Simulation summary

With B2GP-PLYP-D3(BJ)//ωB97X-D3(BJ), we obtain for the gas-phase dissociative ionization e⁻ + RhHCl2 → RhCl2 + H⁺ + 2 e⁻ (remark: not checked against measurements; a ground state's spin is unsure) a thermochemical threshold energy at 0 K of 15.90 eV.
With ωB97M-V//ωB97X-D3(BJ), we obtain for the gas-phase ion-pair dissociation e⁻ + IF3 → IF2⁺ + F⁻ + e⁻ (remark: not checked against measurements) a thermochemical threshold energy at 0 K of 9.49 eV.
Calculations on the gas-phase dissociative ionization e⁻ + SiCl(NHMe) → SiCl⁺ + NHMe + 2 e⁻ with CCSD(T)//ωB97X-D3(BJ) (remark: not checked against measurements) yield a thermochemical threshold energy at 0 K of 11.61 eV.
Calculations on the gas-phase ion-pair formation e⁻ + AlMeI2 → AlMeI⁺ + I⁻ + e⁻ with CCSD(T)//ωB97X-D3(BJ) (remark: not checked against measurements) yield a thermochemical threshold energy at 0 K of 7.27 eV.
Calculations on the gas-phase dissociative electron attachment e⁻ + Mo(iPrCp)2H2 → Mo(iPrCp)2H + H⁻ with r²SCAN-D4//ωB97X-D3(BJ) (remark: not checked against measurements) yield a thermochemical threshold energy at 0 K of 2.11 eV.
Calculations on the gas-phase ion-pair dissociation e⁻ + ReH4 → ReH3⁺ + H⁻ + e⁻ with r²SCAN-D4//ωB97X-D3(BJ) (remark: not checked against measurements) yield a thermochemical threshold energy at 0 K of 9.85 eV.
With ωB97M-V//ωB97X-D3(BJ), we obtain for the gas-phase dissociative ionization e⁻ + NHEt → C2H5 + NH⁺ + 2 e⁻ (parent molecule: ethylaminyl radical) (remark: not checked against measurements; a ground state's spin is unsure) a thermochemical threshold energy at 0 K of 16.81 eV.
With B2GP-PLYP-D3(BJ)//ωB97X-D3(BJ), we obtain for the EI fragmentation InH2(AsH3) + e⁻ → [AsH3]⁺ + InH2 + 2e⁻ (gas phase) (remark: not checked against measurements) a thermochemical threshold energy at 0 K of 9.97 eV.
Calculations on the gas-phase ion-pair formation e⁻ + SiH3(dmp) → SiH3⁻ + dmp⁺ (rearranged) + e⁻ (dmp: 3-dimethylaminopropyl) with CCSD(T)//ωB97X-D3(BJ) (remark: not checked against measurements) yield a thermochemical threshold energy at 0 K of 7.21 eV.
Calculations on the gas-phase dissociative ionization e⁻ + SnF(OH)2 → Sn(OH)2 + F⁺ + 2 e⁻ with CCSD(T)//ωB97X-D3(BJ) (remark: not checked against measurements) yield a thermochemical threshold energy at 0 K of 20.18 eV.
With r²SCAN-D4//ωB97X-D3(BJ), we obtain for the gas-phase dissociative electron attachment e⁻ + WO(OH)2 → WO(OH) + OH⁻ (remark: not checked against measurements) a thermochemical threshold energy at 0 K of 3.57 eV.
Calculations on the gas-phase dissociative electron attachment e⁻ + SiMe(OMe)2 → Si(OMe)2 + CH3⁻ with r²SCAN-D4//ωB97X-D3(BJ) (remark: not checked against measurements) yield a thermochemical threshold energy at 0 K of 1.92 eV.